With r2SCAN meta-GGA, we obtain for Y3BO6 (yttrium oxyborate) in Cmc2_1, no. 36 a C44 of 66.7 GPa, a C55 of 66.4 GPa and a C66 of 52.3 GPa.